crystal & symmetry & case & theory & remark & result \\
\hline
amorphous Ga2O3 & - & O atom (neighbours Ga at 1.85 Å (which has 4 O), Ga at 1.88 Å (4 O), Ga at 1.92 Å (5 O)), defect-free, quenched sample 8, 1 eV broadening, energy scale calibrated to ZnO's measured peak & r²SCAN with half a core hole & not checked against measurements; a learned potential made the glass & σ$_{peak}$ (O K-edge absorption, 1st of 3 peaks) 1.16 Mb; absolute height of the 2nd of 3 peaks in the oxygen K-edge absorption spectrum 1.38 Mb; oxygen K-edge X-ray absorption cross section at peak 3 of 3 0.39 Mb \\
gas-phase abstraction Ir(Me-amd)(CO)$_2$ + O → Ir(CH$_3$NC(CH$_2$)NCH$_3$)(CO)$_2$ + OH & - & Me-amd: N,N'-dimethylacetamidinate & transition-state theory with Eckart tunneling on ωB97M-V//ωB97X-D3(BJ) & not checked against measurements; overstated, as the saddle lies below the reactants & log10(k$_∞$/cm³ molecule⁻¹ s⁻¹) at 100 °C -11.7; log10(k$_∞$/cm³ molecule⁻¹ s⁻¹) at 200 °C -12.1; log10(k$_∞$/cm³ molecule⁻¹ s⁻¹) at 300 °C -12.3; log10(k$_∞$/cm³ molecule⁻¹ s⁻¹) at 400 °C -12.4 \\
Zn_3/TiC(100) (clean surface) & - & minimum-energy piled-up or vertical arrangement & r²SCAN+rVV10 & - & min. d(Zn–Zn), intracluster 2.36 Å; d$_{min}$(C_surf) 1.97 Å; Q$_{Bader}$ of the cluster 0.64 e; net spin magnetization of the cluster by Hirshfeld partitioning 0.0 μB; energy to detach the cluster from the support with its shape held frozen (positive if bound) 3.29 eV \\
SiHCl$_2$ adsorbed on Co/Si-terminated CoSi(100) precovered with 0.6 iPr-dad per nm² & - & 1.56 nm² cell, iPr-dad: 1,4-diisopropyl-1,4-diazabutadiene & r²SCAN+rVV10//rev-vdW-DF2 & the same calculation in rev-vdW-DF2 missed its lab check on clean surfaces; the slab's lower magnetic state isn't used & formation energy E$_f$ with respect to gaseous HCl, SiH$_4$ and H$_2$ -3.59 eV \\
gaseous GaF(NH2) & - & name: amidofluorogallium & binary-encounter-Bethe (BEB) theory on G0W0 levels//ωB97X-D3(BJ) & not checked against measurements & total cross section for ionization by electron impact at 10 eV 0.0654 Å²; total cross section for ionization by electron impact at 12 eV 0.371 Å²; total cross section for ionization by electron impact at 15 eV 0.976 Å²; total cross section for ionization by electron impact at 20 eV 2.33 Å²; total cross section for ionization by electron impact at 30 eV 4.33 Å²; total cross section for ionization by electron impact at 50 eV 6.26 Å² \\
bulkward diffusion of B at tetragonal-phase MoSi$_2$(110) (Mo/Si termination) & - & B areal density 1.9 nm⁻², initial state: most stable surface site, final state: most stable subsurface site no deeper than 2.15 Å & rev-vdW-DF2 & not checked against measurements; the highest saddle may be that of a move along the surface; the saddle leads to a state with a displaced host atom & overall ΔE‡ (no ZPE correction) 0.21 eV; zero-point energy correction to the barrier -0.02 eV; pre-exponential factor k$_0$ of the rate coefficient at 300 °C 7.5e+12 s⁻¹ \\
Ru(0001) surface with a monolayer of hydrogen adsorbed at fcc hollow sites & - & B atom (bonded to 4 H, and to 3 Ru of the surface) of intact adsorbed BH3, areal coverage of 0.99 per square nanometer & PBEsol ΔSCF on r²SCAN+rVV10 geometries & not checked against measurements; a bond of the surface opens & B 1s BE shift from B with 3 bonded H neighbors in BH$_3$ vapor (WF of the adsorbate-free surface added) -3.76 eV \\
Ge4SeS3 & P-1 & interstitial Ti, an ordered alloy & DFT-HSE06 & this charge state isn't settled & minimum Ti–S interatomic distance in charge state +3 2.37 Å; minimum Ti–S interatomic distance in charge state +1 2.38 Å; minimum Ti–S interatomic distance in charge state -1 2.41 Å; minimum Ti–S interatomic distance in charge state -2 2.52 Å \\
non-crystalline Ga-Zn oxide of metal composition Ga:Zn = 2:1 & - & O atom (bonded to 2 Ga and 1 Zn at 1.84 to 1.96 Å) (the higher in coupling of 2 such), defect-free quenched configuration #8 & DFT-r2SCAN & such values missed their lab check; a learned potential made the glass & ¹⁷O QCC (C_Q) 5.58 MHz; asymmetry parameter η of the electric field gradient tensor 0.25 \\
HfO$_2$($\bar{1}$11) (monoclinic, hydroxylated, 2.3 terminal OH nm⁻² + 2.3 bridging OH nm⁻²) & - & Sn atom (in C4H12N2Sn; bonded to 2 N, and to 2 O of the surface) of the adsorbed product of the step O-H* + O-Sn(NMe2)3* → (O)2Sn(NMe2)2* + HNMe2 (earlier: Sn(NMe2)4 binds at O-H and loses NMe2 as HNMe2), areal coverage of 0.76 per square nanometer & r²SCAN ΔSCF on r²SCAN+rVV10 geometries & not checked against measurements; the product may have lower forms & Sn 3d5/2 binding-energy shift from the gas-phase Sn(NMe2)4 reference (Sn bonded to 4 N) 0.37 eV; initial-state part of the Sn 3d5/2 shift (relative to Sn bonded to 4 N in gaseous Sn(NMe2)4) 1.32 eV; final-state (screening) part of the Sn 3d5/2 shift (relative to Sn bonded to 4 N in gaseous Sn(NMe2)4) -0.95 eV \\
(0001) face of beta-Si$_3$N$_4$ carrying 6.0 NH$_2$ sites and 6.0 NH sites per nm² & - & band of the antisymmetric Si-N stretch of NH2 bonded to two Si (mixed with the bend of NH bonded to two Si; 2 modes per cell) at the reacting site after the step N-MoF5* + N2H4 → N-MoF4(NHNH2)* + HF (earlier: MoF6 binds at N-H and loses F as HF; one surface proton had also moved), 1.5 nm² supercell & DFT-PBEsol & such values missed their lab check in r2SCAN+rVV10; the product may have lower forms; less sure, as it couples to atoms that were held & ω$_{harm}$ (intensity-weighted mean) 737 cm-1 \\
non-crystalline In-Zn oxide of metal composition In:Zn = 1:2 & - & Zn atom (bonded to 4 O; 2.55 Å from the defect) at interstitial H (charge -1; as a hydroxyl; nearest metals Zn at 2.3 Å, In at 2.4 Å, Zn at 2.5 Å, Zn at 2.6 Å and In at 3.1 Å) & DFT-r2SCAN & such values missed their lab check; a learned potential made the glass; it may ionize in a larger cell; metals trap two of the electrons, and in HSE06 such forms are almost never as stable as charge +1; includes a lasting rearrangement of the glass & C_Q (e²qQ/h) of ⁶⁷Zn 23.9 MHz; asymmetry parameter η of the electric field gradient tensor 0.25 \\
InGaZnO$_4$ (R3m) doped with sulfur to 7.7×10²⁰ atoms/cm³ (1.56% of the oxygen sites) & - & Ga and Zn on distinct layers, neutral supercell dopants, site coordinated by 1 Ga + 3 Zn, host r2SCAN lattice constants, 3m site symmetry, SOC neglected & TASK on r²SCAN geometries & not checked against measurements; another form is close in energy, and other methods may prefer it & doping-induced shift of the lowest VBM-derived level -0.192 eV; weight of the lowest split VBM level in the spectral function 38 %; energy of the second-lowest VBM-derived level in the doped crystal relative to the undoped VBM 0.187 eV; spectral weight in the next-to-lowest level arising from valence band edge splitting 55 % \\
the reaction Co(CO)3(NO)* → Co(CO)2(NO)* + CO* on Al/Co-terminated CoAl(110) precovered with 14.3 Al per nm² & - & 0.91 nm² cell & rev-vdW-DF2 & this method missed its lab check on clean surfaces' barriers; the surface itself rearranges; the layer rearranges into a lower form than its reference; an adsorbed state may be short-lived; only an estimate, as no saddle converged & forward activation barrier from the adsorbed reactant 0.41 eV \\
polar orthorhombic ZrO$_2$ (space group Pca2_1) with 3.12% of the cations replaced by Ca and 6.25% by Nb & - & zero stress, one Zr$_{29}$Nb$_2$CaO$_{64}$ SQS supercell, coherent switching path through the t-phase & HSE06 on r²SCAN+rVV10 geometries & not checked against measurements & barrier height for polarization switching 33.9 meV per formula unit \\
GaP (F-43m) with Be on 3.12% of the Ga sites (7.7×10²⁰ cm⁻³) & - & periodic array of neutral dopants, at the undoped r2SCAN lattice & DFT-r2SCAN & not checked against measurements & mean linear eigenstrain of the cell -0.289 %; relative change in lattice parameter per unit dopant concentration -3.75 Å³; calculated lattice-strain contribution to the doping-induced band gap change -0.015 eV \\
Ca/Sn co-substituted GaN in the layered hexagonal phase, kept flat, with cation-site fractions of 4.17% and 4.17%, respectively & - & fully relaxed, single Ga$_{44}$Ca$_2$Sn$_2$N$_{48}$ SQS & r²SCAN+rVV10 & - & ECN(Ga) 3.6; mean Ga bond length 1.948 Å; ECN(Ca) 4.6; mean Ca bond length 2.251 Å; ECN(Sn) 4.6; mean Sn bond length 2.095 Å \\
pristine C54 TiSi$_2$(001) & - & Cl atom (bonded to Mo, and to Ti of the surface; one of 3 alike) of intact adsorbed MoOCl4, areal coverage of 0.64 per square nanometer & PBEsol ΔSCF on r²SCAN+rVV10 geometries & not checked against measurements; the thin slab distorts; the surface is metastable, as it has a lower form; partly dissociated, with a bond stretched by over 18%; at best metastable, as a reacted form is lower & BE(Cl 2p3/2) + Φ(adsorbate-free surface) − BE(Cl 2p3/2, Cl bonded to Mo in MoOCl$_4$ gas) -3.35 eV \\
the reaction Si2H6* → SiH3SiH2* + H* on Rh(211) precovered with 1.7 acac per nm² & - & 1.78 nm² cell, acac: acetylacetonate & r²SCAN+rVV10//rev-vdW-DF2 & the same calculation in rev-vdW-DF2 missed its lab check on clean surfaces' barriers; only an estimate, as no saddle converged; the slab's lower magnetic state isn't used & E$_a$,rev (from separately adsorbed products) 4.16 eV; transition-state level on the energy profile, with the gas-phase reactant as zero 1.46 eV \\
amorphous SiO2 with 4.1 F per nm² & - & ligand transfer F* + In(CH3)3 → CH3* + InF(CH3)2, which hands CH3 to a top Si atom (originally bonded to 3 O and 1 F), 1.45 nm² cell & transition-state theory on r²SCAN+rVV10 & this method missed its lab check on barriers; one patch of a glass that a learned potential made; the surface is metastable, as it has a lower form & log10 of the reaction rate per free site (s⁻¹) from the gas at 1 Torr and 150 °C -8.4; log10 of the reaction rate per free site (s⁻¹) from the gas at 1 Torr and 250 °C -6.8; log10 of the reaction rate per free site (s⁻¹) from the gas at 1 Torr and 350 °C -5.8; log10 of the kinetic constant in s⁻¹ for the adsorbed molecule passing over the barrier at 150 °C -4.2; log10 of the kinetic constant in s⁻¹ for the adsorbed molecule passing over the barrier at 250 °C -1.3; log10 of the kinetic constant in s⁻¹ for the adsorbed molecule passing over the barrier at 350 °C 0.7 \\
slab model of the tetragonal ZrO$_2$ (101) surface (P42/nmc, free-standing, 6 cation layers) & - & In one cation layer below the outermost, 2 In-for-Zr substitution and 1 missing O per 45 Å² cell, nothing adsorbed, axes of the 3.6 × 3.6 × 5.2 Å cell & r²SCAN on r²SCAN+rVV10 geometries & the same calculation in r2SCAN+rVV10 missed its lab check; the doped film is only metastable with the dopants in the middle; includes a rearrangement of a face with the dopants in the middle & E$_{seg}$ of In from mid-film, negative = favorable -0.422 eV per In \\
gaseous PtBr & - & name: platinum monobromide & binary-encounter-Bethe (BEB) theory on G0W0 levels//ωB97X-D3(BJ) & not checked against measurements & maximum total electron ionization cross section σ$_{max}$ 12.1 Å²; electron energy E$_{max}$ at peak ionization cross section 66 eV \\
bare (110) surface of GaP & - & etch step *GaCl + Cl2(g) → *GaCl-Cl + Cl (on 1 P), where Cl is shared with Ga (Cl2 splitting its Cl-Cl bond; once the site has reacted with 1 Cl2), 1.25 nm² supercell & r²SCAN+rVV10 & the molecule first splits at other atoms; the saddle covers only a later part of the step; so low a frequency is only rough & lower limit of the transition-state imaginary vibrational frequency 80 cm-1 \\
amorphous TiSi$_2$O$_6$ network & - & one CO2 molecule, at the minimum-energy site of one simulation cell, centre 2.98 Å from the closest atom of the guest-free glass, closest contact O···Ti = 2.88 Å & PBE0-D3(BJ) on r²SCAN+rVV10 geometries & not checked against measurements; a learned potential made the glass; for the intact gas, which may also react with the glass & binding energy of the dissolved species in the host (free gas as zero, negative if bound) -0.48 eV \\
the gas-phase protolysis RuCl2(CO)3 + HI → RuClI(CO)3 + HCl & - & - & transition-state theory with Eckart tunneling on r²SCAN-D4//ωB97X-D3(BJ) & the same calculation in ωB97M-V missed its lab check on rates; in ωB97M-V at 300 °C it's limited by collisions, so only an upper bound; overstated, as the saddle lies below the reactants & log10(k$_∞$/cm³ molecule⁻¹ s⁻¹) at 100 °C -9.6; log10(k$_∞$/cm³ molecule⁻¹ s⁻¹) at 200 °C -9.6; log10(k$_∞$/cm³ molecule⁻¹ s⁻¹) at 300 °C -9.5; log10(k$_∞$/cm³ molecule⁻¹ s⁻¹) at 400 °C -9.6 \\
gas-phase dipolar dissociation e⁻ + ZrCl$_4$(OH$_2$) → ZrCl$_4$⁻ + H$_2$O⁺ + e⁻ & - & - & CCSD(T)//ωB97X-D3(BJ) & not checked against measurements & thermochemical threshold at 0 K 11.59 eV \\
amorphous InGaZnO_x (In/Ga/Zn molar ratio 3/2/1) & - & O atom (bonded to 2 In, 1 Ga and 1 Zn at 1.81 to 2.47 Å), defect-free quenched configuration #5 & DFT-r2SCAN & such values missed their lab check; a learned potential made the glass & ¹⁷O QCC (C_Q) 3.29 MHz; asymmetry parameter η of the electric field gradient tensor 0.64 \\
hexagonal MoP & P$\bar{6}$m2 & freestanding 1.13-nm-thick (11$\bar{2}$0)-oriented thin film, 7-atomic-layer slab, ordered F adsorption on the top side at a coverage of 5.6 × 10¹⁴ atoms/cm², conduction along [1$\bar{1}$00] at 300 K & DFT-r2SCAN & not checked against measurements; magnetic here, unlike the bulk, perhaps spuriously; functionals differ widely on its moments & ballistic-limit G/W 3.20 G₀/nm; ballistic conductance per unit cross-sectional area 0.219 ×10¹⁵ S/m²; specific ballistic conductance (G/A) divided by its bulk value 0.369; conductivity relative to bulk at the same constant relaxation time 0.174; ratio of majority-spin to total ballistic conductance 51 %; G$_{bal}$/G$_{bal}$,clean along the same crystal direction 0.736 \\
4H-SiC & - & Zn$_\text{Si}$, hexagonal Si site, net spin 2 μB at charge 0 and 1 μB at charge -1, metastable configuration at charges 0 and -1 & DD-r²SCAN & the spin is unsure; such values missed their lab check & vertical emission energy for radiative capture of an electron by the defect in charge state 0 2.31 eV; vertical excitation energy from the defect level to the CBM, initial charge state -1 2.95 eV; vertical emission energy for radiative capture of a hole by the defect in charge state -1 0.55 eV; optical ionization energy (vertical) for hole detrapping from charge 0 1.19 eV \\
oxygen-vacancy–nitrogen complex near the interface of an amorphous HfO$_2$ film on amorphous In$_3$GaZn$_2$O$_8$ & - & depth in a-In$_3$GaZn$_2$O$_8$ = 0.5 Å, relative to interface 1 & DFT-HSE06 & one site in one model; the glass itself may hold the carrier; the passivant doesn't stay bonded at the defect; includes a wider rearrangement of the stack; this method missed its lab check & ε(+5/0) − E$_{VBM}$, a-In$_3$GaZn$_2$O$_8$ 1.59 eV \\
bare (101) face of anatase-phase TiO$_2$ & - & reaction SiH3* → SiH2* + H* (further dissociation; following SiH3(NiPr2) → SiH3* + NiPr2*; the grafted Si is bonded to one O of the surface), surface cell area 1.16 nm² & rev-vdW-DF2//r²SCAN+rVV10 & not checked against measurements & energy of reaction 0.93 eV; reaction energy to the product at the most stable site found 0.26 eV \\
cubic Y$_2$O$_3$ & Ia$\bar{3}$ & Al$_\text{Y}$-V$_\text{Y}$, charge state -3, on the Y site with 6 O neighbors at 2.28 Å and the Y site with 6 O neighbors at 2.25–2.33 Å & DFT-r2SCAN & - & O Bader charge (mean of 2 atoms, 1.6 Å from defect centre) -1.54 e; Bader charge of one Y atom 2.8 Å from the defect center 2.20 e; Bader charge of one O atom 2.9 Å from the defect center -1.55 e; Bader charge of one Y atom 3.0 Å from the defect center 2.20 e; Bader charge of one O atom 3.0 Å from the defect center -1.43 e; Bader charge of one O atom 3.2 Å from the defect center -1.42 e \\